{"formula": "Al3BP4", "sg": "P-43m", "xc": "LAK", "energy of mixing ΔE_mix (reference states: BP and AlP, both in space group F-43m) [meV/atom]": 178.6}
{"formula": "AlBP2", "sg": "P-4m2", "xc": "WC", "remark": "doubtful: the cell and its end members may not have kept one structure", "energy of mixing ΔE_mix (reference states: BP and AlP, both in space group F-43m) [meV/atom]": 260.1}